Calculations on MgZn5S3Te3 (space group P3m1) with sX-LDA yield a calculated E_g^dir of 0.803 eV.